Y3Ga3Zn2N2 (R-3m) by DFT-PBEsol → volume per atom 19 Å3/atom
Pd4Co2Fe2As3P (Fmm2) by PET-OMat-S (machine-learned potential) → volume per atom 14 Å3/atom